* Fe2BP3O12 (P6_3/m, no. 176): r2SCAN+U per cent change in a-axis length for a unit-cell volume change of 1 per cent 0.39, relative change in cell parameter c (%) for a relative volume change of 1% 0.23